Computed values

With ωB97M-V//r2SCAN+rVV10, we obtain for the etch reaction SrF2(s) + NH3(g) → SrF(NH2)(g) + HF(g) of bulk SrF2 in Fm-3m (remark: only r2SCAN+rVV10 has a lab check's verdict) an energy of the overall reaction per atom removed of 6.28 eV. Calculations on the reaction Al* + 3 F* + 2 Al(CH3)3(g) → Al vacancy + 3 AlF(CH3)2(g) at a top Al atom (originally bonded to 6 F) on α-AlF3(01-12) at its sixfold site (1.92 nm² cell) with ωB97M-V//r2SCAN+rVV10 (remark: r2SCAN+rVV10 missed its lab check on which materials etch) yield an energy of the overall reaction per atom removed of 4.96 eV. With HSE06-D3(BJ)//r2SCAN+rVV10, we obtain for the reaction Zn* + 2 F* + 2 Hdmae(g) → Zn vacancy + Zn(dmae)2(g) + 2 HF(g) (dmae = 2-dimethylaminoethoxide) at a top Zn atom (originally bonded to 5 F) on (110) facet of ZnF2 (1.65 nm² cell) (remark: r2SCAN+rVV10 missed its lab check on which materials etch) an energy of the overall reaction per atom removed of 3.25 eV. Calculations on the reaction Zr* + 4 F* + 2 CH3OH(g) → Zr vacancy + ZrF2(OCH3)2(g) + 2 HF(g) at a top Zr atom (originally bonded to 6 F; already out on the surface, 6.4 Å from its lattice site) on fluorinated monoclinic ZrO2(-111), with 18.0 F per nm² (in a rebuilt form of the surface, 1.33 nm² cell) with ωB97M-V//r2SCAN+rVV10 (remark: r2SCAN+rVV10 missed its lab check on which materials etch; the surface has many rebuilt forms, and lower ones may exist; the surface is metastable, as it has a lower form) yield an energy of the overall reaction per atom removed of 3.32 eV. With r2SCAN+rVV10, we obtain for the reaction Ga* + 3 F* + HNMe2(g) → GaF2(NMe2)(g) + HF(g) at the added Ga atom (originally bonded to 6 F) on GaF3(01-12) slab with one more GaF3 unit (2.01 nm² cell) (remark: this method missed its lab check on which materials etch) an energy of the overall reaction per atom removed of 3.23 eV. With r2SCAN+rVV10, we obtain for the reaction Pd* + 2 Cl* + 2 H(Me2amd)(g) → Pd vacancy + Pd(Me2amd)2(g) + 2 HCl(g) (Me2amd = N,N'-dimethylacetamidinate) at a top Pd atom (originally bonded to 4 Cl) on α-PdCl2(110) (1.55 nm² cell) (remark: this method missed its lab check on which materials etch) an energy of the overall reaction per atom removed of 4.45 eV. With r2SCAN+rVV10, we obtain for the reaction Ga* + 3 CH3SH(g) → Ga vacancy holding 3 H + Ga(SCH3)3(g) at a top Ga atom (originally bonded to 3 O) on pristine β-Ga2O3(010) (1.37 nm² cell) (remark: this method missed its lab check on which materials etch; the surface is metastable, as it has a lower form) an energy of the overall reaction per atom removed of -3.24 eV. Calculations on the reaction Mn* + 2 Cl* + dmpe(g) → Mn vacancy + MnCl2(dmpe)(g) (dmpe = 1,2-bis(dimethylphosphino)ethane) at a top Mn atom (originally bonded to 5 Cl) on (10-14) facet of MnCl2 (1.58 nm² cell) with RPBE//r2SCAN+rVV10 (remark: not checked against measurements) yield an energy of the overall reaction per atom removed of -0.26 eV.